crystal; system; method; remark; result
elementary step Ru(CH2CHCH2)2* + O* → Ru(CH2CHCH2)* + CH2CHCH2O* on Ru(0001); -; RPBE//rev-vdW-DF2; "the saddle is only one stage's, and another may be higher; a lower path, on which other bonds change too, may exist; the barrier may be far too high, as the path may not begin at the reactant's lowest pose; DFT didn't follow the whole path"; activation barrier from the separately adsorbed reactants 1.91 eV
the reaction acac* + HCOOH* → Hacac* + HCOO* on Pt(111); Hacac: acetylacetone (enol), acac: acetylacetonate; optB88-vdW//rev-vdW-DF2; the same calculation in rev-vdW-DF2 missed its lab check; activation barrier from the separately adsorbed reactants 0.02 eV
reaction H2* + Cl* → HCl* + H* on Ni/Si-terminated NiSi(010) (axes b < a < c); -; r²SCAN+rVV10//rev-vdW-DF2; the same calculation in rev-vdW-DF2 missed its lab check; activation barrier from the separately adsorbed reactants 0.89 eV
reaction Ir(cod)(Cp)* + O* → Ir(cod)* + cyclo[CH(O)CHCHCHCH]* on Ir(211); cod: 1,5-cyclooctadiene; optB88-vdW//rev-vdW-DF2; "the same calculation in rev-vdW-DF2 missed its lab check; an adsorbate's ring lies on the surface, and has nearly left its metal; the saddle is only one stage's, and another may be higher; the barrier may be far too high, as the path may not begin at the reactant's lowest pose; DFT didn't follow the whole path"; activation barrier from the separately adsorbed reactants 2.66 eV
the reaction cyclo[CCCH2CHCHCHCHCH]* + O* → cyclo[CCCH2CHCCHCHCH]* + OH* on Rh(100); -; r²SCAN+rVV10//rev-vdW-DF2; the same calculation in rev-vdW-DF2 missed its lab check; activation barrier from the separately adsorbed reactants 1.43 eV
surface reaction RuCl2(CO)3(ads) + AlCl2(ads) → RuCl(CO)3(ads) + AlCl3(ads) on Al/Ru-terminated RuAl(110); -; r²SCAN+rVV10//rev-vdW-DF2; "the same calculation in rev-vdW-DF2 missed its lab check; the saddle has no imaginary mode on a rigid slab; the slab's lower magnetic state isn't used"; activation barrier from the separately adsorbed reactants 0.44 eV
reaction Al(CH3CH(CH2)CH3)2* + Ti(N(CH3)2)2Cl2* → Al(CH3CH(CH2)CH3)2Cl* + Ti(N(CH3)2)2Cl* on Al-terminated Al3Ti(110); -; r²SCAN+rVV10//rev-vdW-DF2; "the same calculation in rev-vdW-DF2 missed its lab check; may include the slab's own magnetism; close to its periodic image, so may depend on the cell's size; only an estimate, as no saddle converged"; activation barrier from the separately adsorbed reactants 0.73 eV
reaction MoH2Cp2* + H* → MoH2(Cp)* + CpH* on Si-terminated Mo5Si3(110); -; RPBE//rev-vdW-DF2; "the path may rise further; only an estimate, as no saddle converged"; activation barrier from the separately adsorbed reactants 1.12 eV
surface reaction TiCl4(ads) + SiCl3(ads) → TiCl3(ads) + SiCl4(ads) on Si/Ti-terminated Ti5Si3(0001); -; optB88-vdW//rev-vdW-DF2; "the same calculation in rev-vdW-DF2 missed its lab check; the program warned about an electronic state; a much lower path may exist; only an estimate, as no saddle converged; further bonds break past the saddle"; activation barrier from the separately adsorbed reactants 1.75 eV
reaction of adsorbed CH3CH2OH with adsorbed O to give adsorbed CH3CH2O and adsorbed OH on Mo(110) pre-covered with 10.7 O atoms per nm²; periodic surface cell of 1.12 square nanometres; RPBE//rev-vdW-DF2; "the layer has a lower arrangement that the search missed; the layer rearranges into a higher form than its reference, and a lower one may exist"; "activation barrier from the separately adsorbed reactants 0.92 eV; reverse activation barrier from the separately adsorbed products 1.27 eV; energy of the transition state less that on the clean surface, both relative to the gas 1.05 eV"
Si2H6* + I* → SiH3SiH2* + HI* reaction on the tetragonal polymorph of MoSi2, (110) surface, Mo/Si-terminated; -; RPBE//rev-vdW-DF2; an adsorbate has partly split; activation barrier from the separately adsorbed reactants 1.18 eV
the reaction H2* + Br* → HBr* + H* on Si-terminated ZrSi2(021) (axes c < a < b); -; r²SCAN+rVV10//rev-vdW-DF2; the same calculation in rev-vdW-DF2 missed its lab check; activation barrier from the separately adsorbed reactants 1.42 eV
reaction Cu(hfac)(vtms)* + H* → Cu(vtms)* + Hhfac* on Cu(111); Hhfac: hexafluoroacetylacetone (enol), hfac: hexafluoroacetylacetonate, vtms: vinyltrimethylsilane, SiC5H12; optB88-vdW//rev-vdW-DF2; "the same calculation in rev-vdW-DF2 missed its lab check; the saddle is only one stage's, and another may be higher; DFT didn't follow the whole path"; activation barrier from the separately adsorbed reactants 0.93 eV
the reaction Cu(CH3CH(CH2)CH3)* + H* → Cu* + CH3CH(CH3)CH3* on Al/Cu-terminated θ-CuAl2(101); -; optB88-vdW//rev-vdW-DF2; "the same calculation in rev-vdW-DF2 missed its lab check; a bond is so stretched that an adsorbate may be little more than its pieces; the barrier may be far too high, as the path may not begin at the reactant's lowest pose; the path may not begin at the reactant's pose"; activation barrier from the separately adsorbed reactants 1.00 eV
step Ni(C2H5)Cl* + H* → NiCl* + C2H6* on Ni2Al3(10-11) with Al termination; -; optB88-vdW//rev-vdW-DF2; "the same calculation in rev-vdW-DF2 missed its lab check; the saddle is only one stage's, and another may be higher; DFT didn't follow the whole path"; activation barrier from the separately adsorbed reactants 1.04 eV
step TaI5* + H* → TaI4* + HI* on Al-terminated Al3Ta(110) at a pre-existing H coverage of 17.2 per nm²; periodic surface cell of 1.4 square nanometres; r²SCAN+rVV10//rev-vdW-DF2; "the same calculation in rev-vdW-DF2 missed its lab check on clean surfaces' barriers; the surface itself rearranges; it may split as it lands; the barrier may be too high, as the path starts above the reactants' lowest state; the layer rearranges into a higher form than its reference, and a lower one may exist; the search may have missed a lower arrangement of the layer; may include a further rebuilding of the surface; the path's real top is probably higher; only an estimate, as no saddle converged"; activation barrier from the separately adsorbed reactants 3.40 eV
reaction H2* + I* → HI* + H* on Sc/Si-terminated ScSi(010) (axes c < a < b); -; optB88-vdW//rev-vdW-DF2; the same calculation in rev-vdW-DF2 missed its lab check; activation barrier from the separately adsorbed reactants 1.95 eV
reaction Co(Me-amd)* + H* → Co* + HMe-amd* on Co/Si-terminated CoSi2(110); HMe-amd: N,N'-dimethylacetamidine, Me-amd: N,N'-dimethylacetamidinate; r²SCAN+rVV10//rev-vdW-DF2; the same calculation in rev-vdW-DF2 missed its lab check; activation barrier from the separately adsorbed reactants 1.15 eV
the reaction HfCp2Cl2* + SiCl3* → HfCp2Cl* + SiCl4* on Si-terminated HfSi(210) (axes b < c < a); -; r²SCAN+rVV10//rev-vdW-DF2; "the same calculation in rev-vdW-DF2 missed its lab check; only an estimate, as no saddle converged; further bonds break past the saddle; the top lies below the separated reactants or products"; activation barrier from the separately adsorbed reactants 1.57 eV
Hf(NH2)F* + H* → Hf(NH2)* + HF* on HfN(100) (Hf/N termination); -; RPBE//rev-vdW-DF2; "freeing the products takes more than this barrier; the path's real top is probably higher; only an estimate, as no saddle converged; a reactant or product has no intact minimum"; activation barrier from the separately adsorbed reactants 2.98 eV
formation of Mo(NH2)Br3* and HBr* from Mo(NH2)Br4* and H* on the (001) facet of β-Mo2N terminated by both molybdenum and nitrogen; -; r²SCAN+rVV10//rev-vdW-DF2; "the same calculation in rev-vdW-DF2 missed its lab check; may include the slab's own magnetism; the path's real top is probably higher; only an estimate, as no saddle converged"; activation barrier from the separately adsorbed reactants 2.64 eV
reaction WO2Cl2* + Si* → WO2Cl* + SiCl* on Si-terminated tetragonal WSi2(112) precovered with 14.5 Si per nm²; periodic surface cell of 1.24 square nanometres; rev-vdW-DF2; "this method missed its lab check on clean surfaces' barriers; the surface itself rearranges; the search may have missed a lower arrangement of the layer; only an estimate, as no saddle converged"; "activation barrier from the separately adsorbed reactants 0.77 eV; energy of the transition state less that on the clean surface, both relative to the gas 0.74 eV"
reaction Ta((CH3)3CN)(N(CH3)2)2(NH)* + H* → Ta((CH3)3CN)(N(CH3)2)(NH)* + HN(CH3)2* on N-terminated ε-TaN(10-11); -; optB88-vdW//rev-vdW-DF2; the same calculation in rev-vdW-DF2 missed its lab check; activation barrier from the separately adsorbed reactants 2.10 eV